{"formula": "molybdenum mononitride", "sg": "Cmc2_1", "xc": "DFT-r2SCAN", "E_f [eV per atom]": -0.5, "experiment": "MoN (phase not stated): formation enthalpy -70 kJ/mol, or -0.363 eV/atom"}
{"formula": "(10-1)-oriented BeAl4Te7 surface", "sg": "P2_1", "xc": "DFT-r2SCAN", "remark": "may be polar", "specific surface energy [J/m²]": 0.4}
{"formula": "ScNb3O6", "sg": "P6322", "case": "temperature: 300", "xc": "DFT-r2SCAN", "lattice thermal conductivity along the most conductive direction at 300 K (BTE, r2SCAN) [W/m·K]": 33.37, "lattice contribution to the thermal conductivity at 300 K (directional average, single isotope per element, r2SCAN + BTE) [W/m·K]": 26.16, "τ_4ph⁻¹/τ_tot⁻¹ for heat-carrying modes (r2SCAN-BTE, T = 300 K) [%]": 2.1, "r2SCAN BTE mean free path Λ50 at 50% thermal conductivity accumulation at 300 K [nm]": 67.4, "r2SCAN phonon thermal conductivity in the a direction at 300 K from Boltzmann transport theory [W/m·K]": 33.37, "phonon thermal conductivity along b at 300 K from r²SCAN Boltzmann transport calculations [W/m·K]": 33.37}
{"formula": "AlGe8Sb", "sg": "Pmn2_1", "xc": "DFT-HSE06", "calculated smallest direct band-gap energy Eg,dir [eV]": 0.69}
{"formula": "(111)-oriented LaV3O9 surface", "sg": "P2_1/m", "xc": "DFT-r2SCAN", "specific surface energy [J/m²]": 0.4}
{"formula": "corundum-type Mg4Ta2O9", "sg": "P-3c1", "xc": "DD-RSH-CAM with spin-orbit coupling", "calculated minimum direct energy gap less the fundamental gap with the dielectric-dependent range-separated hybrid DD-RSH-CAM [eV]": 0.00}
{"formula": "Ca3LaIr", "sg": "Cmcm", "xc": "DFT-r2SCAN", "volume [Å³ per atom]": 36}
{"formula": "K3SnBi2", "sg": "Cmcm", "xc": "r²SCAN+rVV10", "calculated band gap [eV]": 0.0}
{"formula": "NaTlBi4", "sg": "Pmmm", "xc": "r²SCAN+rVV10", "calculated band gap [eV]": 0.0}
{"formula": "(100)-oriented Mg3Ir4Al surface", "sg": "Im-3m", "xc": "DFT-PBEsol", "specific surface energy [J/m²]": 2.3}
{"formula": "DyGaSb2", "sg": "C222_1", "xc": "DFT-r2SCAN", "lowest principal value of ρe-ph at 300 K from the r2SCAN functional [uOhm cm]": 21.88, "r2SCAN electrical resistivity anisotropy ratio (max/min)": 8.14, "phonon-limited electrical resistivity at 77 K from the Ziman formula [uOhm cm]": 5.92, "temperature coefficient of resistivity (TCR) due to electron-phonon scattering at 300 K, calculated with r2SCAN [% per K]": 0.349, "electron transport lifetime τtr at 300 K (Drude model, r2SCAN) [fs]": 12.2, "unscreened plasma frequency ωp from the r²SCAN functional [eV]": 3.60}
{"formula": "lead(IV) sulfide", "sg": "C2/c", "xc": "r²SCAN+rVV10", "compression modulus [GPa]": 44}
{"formula": "Pd3SnO8", "sg": "P2/m", "xc": "DFT-HSE06", "calculated smallest direct band-gap energy Eg,dir [eV]": 2.11}
{"formula": "NaGa3N3H", "sg": "R3m", "xc": "DFT-HSE06", "volume [Å³ per atom]": 12}
{"formula": "Fe4B6O13", "sg": "I-42m", "xc": "DFT-HSE06", "highest magnetic moment on any atom [Bohr magnetons]": 3.34, "μ0M [T]": 0.00, "magnetic energy difference ΔE = E_other − EFM (lowest-energy other order) [meV per magnetic atom]": -32}
{"formula": "Ag2AlO2", "sg": "P-3m1", "xc": "DFT-r2SCAN", "middle principal plasma frequency normalised by the highest": 1, "solar absorptance of a flat surface [%]": 61, "luminous transmittance in daylight (10 nm film) [%]": 75, "−ε1/ε2 at 633 nm": 0.00, "optical reflectivity at a wavelength of 633 nm [%]": 39, "difference in reflectivity between polarization directions at a wavelength of 633 nm [points]": 21}